Compound; Symmetry; Theory; Remark; Result
Ag2MgP2S6; No. 15; r²SCAN + SOC; -; "valence-band spin-splitting energy 0.00 meV; spin-splitting coefficient αVB 0.00 eV Å; energy separation of the spin-split conduction bands 0.00 meV; CB spin-splitting coefficient α 0.00 eV Å"
Ca2Rh4InSn3; P-4m2; r2SCAN; -; "C11 129 GPa; C12 78.0 GPa; C13 97.5 GPa; C33 142 GPa; C44 21.3 GPa; C66 38.2 GPa"
InGaSn2S5; Cmc21; r²SCAN+rVV10; -; "me* along c 0.33 m_e; effective electron mass in the a direction 0.56 m_e; electron effective mass along b 2.9 m_e"
PaRu3Ga2; No. 164; r2SCAN; -; "plasma energy ħω_p 4.04 eV; Fermi velocity vF (rms) 5.25 ×10⁵ m/s; ρλ 16.3 ×10⁻¹⁶ Ω m²; ωp,min 3.98 eV; largest principal plasma frequency 4.17 eV; ρ × λ (best axis) 15.2 ×10⁻¹⁶ Ω m²"
MnVAsO6; No. 163; r²SCAN+U; -; "As–O nearest-neighbor distance 1.83 Å; V–O nearest-neighbor distance 1.87 Å; Mn–O nearest-neighbor distance 2.20 Å"
Ta5NbW6; No. 71; r2SCAN; metallic, and in good metals electrons carry most of the heat; "bulk/shear modulus ratio 3.48; speed of longitudinal sound waves 4.51 km s⁻¹; vt 2.05 km s⁻¹; Debye-averaged speed of sound 2.31 km s⁻¹; Debye characteristic temperature 269 K; minimum lattice thermal conductivity 0.73 W/(m·K)"
Mg2PuIrO8; No. 65; r2SCAN; -; "hole mass parallel to the c-axis 1.6 m_e; hole mass along the a-axis 2.9 m_e; hole effective mass along the b axis 10 m_e"
SrLa2Rh2; No. 12; r2SCAN; -; DOS at EF 0.63 per eV per atom
Zr13Ti2; No. 2; r2SCAN; -; "C11 158 GPa; C12 69.2 GPa; C13 68.7 GPa; C22 162 GPa; C23 67.6 GPa; C33 159 GPa"
Nb2NiZn; No. 123; r2SCAN; -; enthalpy of formation -0.1 eV/atom
La4Bi4O3S8F; No. 121; r²SCAN+rVV10; -; "La-5d N(EF) per eV per La atom 0.016; La-4f N(EF) per eV per La atom 0.006; Bi-6s N(EF) per eV per Bi atom 0.007; Bi-6p N(EF) per eV per Bi atom 0.68; O-2p N(EF) per eV per O atom 0.006; S-3p N(EF) per eV per S atom 0.047"
C12H17PS3; No. 4; r²SCAN+rVV10 shifted to the HSE06 gap; -; "long-wavelength index of refraction 1.80; ε∞ 3.24; real part of the complex refractive index at 589 nm 1.84; optical anisotropy Δn in the long-wavelength limit 0.121; birefringence value (Δn) at λ = 589 nm 0.136; constringence 31"
Li2BaMnV2O8; No. 147; r²SCAN+U; -; "C11 147 GPa; C12 61.6 GPa; C13 50.7 GPa; C33 137 GPa; C44 44.4 GPa; C14 -3.4 GPa"
NiRu3Sb8; No. 10; HSE06; -; calculated band gap 0.0 eV
FrReCl6; No. 15; r²SCAN+rVV10; -; total magnetic moment per atom 0.2 μ_B/atom
Rb3AgNp2S6; No. 12; HSE06; -; calculated band gap 2.1 eV
C12H28Cs2MgN12O22; No. 2; r²SCAN+rVV10; -; "C45 0.4 GPa; C46 -5.2 GPa; C56 -1.0 GPa"
FeIr3; I4/mmm; r2SCAN; -; "zz component of the Fe electric-field-gradient tensor in its principal axis system -1.85 ×10²¹ V/m²; electric field gradient asymmetry η at the iron nucleus 0.00"
BiMg2O2(AsO4); No. 63; r²SCAN shifted to the HSE06 gap; -; "photon energy at which the direct absorption coefficient reaches 1 μm⁻¹ 4.93 eV; calculated excess of the optical onset over the energy gap 0.08 eV; photon energy at which the direct absorption coefficient reaches 10 μm⁻¹ 5.43 eV; α_dir(589 nm) 0.00 per μm; photovoltaic efficiency limit of a 0.5 μm film from direct optical transitions 0.0 %"
Cs2AgRuCl6; No. 225; r²SCAN+rVV10; -; "pressure coefficient of the band gap dE_g/dP -20.9 meV/GPa; calculated derivative of the band gap with respect to ln V 0.80 eV; calculated hydrostatic deformation potential of the lowest direct gap (dE/d ln V) 0.57 eV; log-log slope of magnetic moment versus volume 0.24; bulk modulus of elasticity 38.0 GPa"
Tl2MgTe2; No. 72; r²SCAN+rVV10 shifted to the HSE06 gap; -; "long-wavelength index of refraction 3.10; ε∞ 9.61; real part of the complex refractive index at 589 nm 3.90; optical anisotropy Δn in the long-wavelength limit 0.211; birefringence value (Δn) at λ = 589 nm 0.424; photon energy at which the direct absorption coefficient reaches 1 μm⁻¹ 1.83 eV"
Ti3TlC; Pm-3m; r2SCAN; -; "CIELAB lightness 76; colour parameter a* 1; CIELAB yellow-blue coordinate b* -8; CIELAB chroma 8"
Ca3Y2Mg4; No. 164; r2SCAN; -; "imaginary dielectric function ε2 (interband only) at 0.5 eV 72; imaginary dielectric function ε2 (interband only) at 0.75 eV 44; imaginary dielectric function ε2 (interband only) at 1 eV 32; imaginary dielectric function ε2 (interband only) at 1.25 eV 17; imaginary dielectric function ε2 (interband only) at 1.5 eV 11; imaginary dielectric function ε2 (interband only) at 2 eV 9.8"
Na3OsN3; No. 63; r2SCAN; -; energy separation between the two highest valence bands 0.19 eV